tetragonal Ta3W4Cr (space group P4/mmm, #123) / PBEsol / DOS within ~0.4 eV of EF: 0.554 states/eV per atom
trigonal CaIrSn (space group P31m, #157) / PBEsol / DOS within ~0.4 eV of EF: 0.503 states/eV per atom